Computed values

When the reaction Al(CH3)2* → AlCH3* + CH3(g) (desorption of a radical) at a surface As atom on otherwise clean GaAs(110) (1.35 nm² cell) is calculated with RPBE//r2SCAN+rVV10 (remark: not checked against measurements), the calculated desorption energy is 2.48 eV.